Calculated properties

compound & space group & case & method & maximum dynamically screened moment of a d shell in the paramagnetic state [μ_B] & max. instantaneous d moment [μ_B] \\
\hline
NiPt6Co4Fe & Pmm2, orthorhombic & - & PBEsol+DMFT & 2.580 & 2.815 \\
ilmenite-type TiNiO3 & - & at 8 GPa & PBEsol+DMFT & 1.828 & 1.881 \\